First-principles data

theta-alumina, defect pair of aluminum-site magnesium and aluminum-site magnesium, charge +1, spin 3/2, on the Al site with 4 O at a mean 1.77 Å and the Al site with 6 O at a mean 1.93 Å, about C1 symmetry, nucleus: Al with 6 O at 1.88 to 1.93 Å, 1.88 Å from the atom with the most spin | PBEsol on HSE06 geometries | ²⁷Al CQ: 2.44 MHz | local spin population from Voronoi analysis: -0.005 electrons
aluminum nitride (AlN), defect pair of nitrogen-site carbon and nitrogen-site carbon, charge +1, spin 1/2, about Cs symmetry, nucleus: Al with 3 N at 1.87 to 1.90 Å and 1 C at 2.04 Å, 2.04 Å from the atom with the most spin, mean of 2 alike | r²SCAN on HSE06 geometries (remark: this charge is never the stable one) | ²⁷Al CQ: 6.80 MHz | local spin population from Voronoi analysis: 0.049 electrons
hexagonal germanium dioxide, defect pair of germanium-site aluminum and germanium-site phosphorus, charge +1, spin 1/2, about C1 symmetry, nucleus: Al with 4 O at 1.69 to 1.85 Å, part of the defect, 1.85 Å from the atom with the most spin | r²SCAN on HSE06 geometries (remark: HSE06, which gave the structure, may spread the hole too far; the sign means little, as η is near 1) | ²⁷Al CQ: -12.0 MHz
β-silicon nitride, defect pair of silicon-site aluminum and silicon-site boron, charge -1, spin 1/2, about Cs symmetry, nucleus: Al with 4 N at 1.82 to 1.90 Å, part of the defect, 1.9 Å from the atom with the most spin | DFT-HSE06 | ²⁷Al CQ: -5.36 MHz | nuclear quadrupole coupling asymmetry η: 0.43 | local spin population from Voronoi analysis: 0.000 electrons | integrated s spin density inside the atomic PAW sphere: -0.003 electrons | spin-up minus spin-down p occupation in the atom's PAW sphere: -0.005 electrons | d-orbital spin population in the atom's PAW sphere: 0.003 electrons
h-BN (P63/mmc), Al on B's site next to N on B's site, at the measured lattice, charge -1, spin 1/2, about C1 symmetry, nucleus: Al with 3 N at 1.80 Å, part of the defect, 2.41 Å from the atom with the most spin | DD-PBE0 on HSE06 geometries (remark: this charge is never the stable one; a lower, rearranged state exists) | ²⁷Al CQ: 6.77 MHz | local spin population from Voronoi analysis: 0.251 electrons
HZO (HfZrO₄) (Pc), defect pair of zirconium-site aluminum and hafnium-site tantalum, polar orthorhombic phase, Hf and Zr in alternate (001) planes, charge +1, spin 1/2, about C1 symmetry, nucleus: Al with 6 O at 1.92 to 1.98 Å, part of the defect, 1.96 Å from the atom with the most spin | DFT-HSE06 (remark: a lower, rearranged state exists) | ²⁷Al CQ: 3.21 MHz | nuclear quadrupole coupling asymmetry η: 0.46 | local spin population from Voronoi analysis: -0.009 electrons | integrated s spin density inside the atomic PAW sphere: -0.003 electrons | spin-up minus spin-down p occupation in the atom's PAW sphere: -0.004 electrons | d-orbital spin population in the atom's PAW sphere: -0.001 electrons